{"compound": "rhombohedral Ag₂SnGeBr₆", "space_group": "R3, No. 146", "method": "GGA-PBEsol", "theoretical maximum gap around the Fermi energy [eV]": 1.850, "theoretical HOMO-LUMO energy gap ΔEHL [eV]": 1.850}
{"compound": "orthorhombic SnGe₃O₈", "space_group": "Pmmm, No. 47", "system": "Al substitutional on Ge (site 3 of 3), 1 in 9", "method": "GGA-PBEsol", "theoretical maximum gap around the Fermi energy [eV]": 1.284, "theoretical HOMO-LUMO energy gap ΔEHL [eV]": 0.000}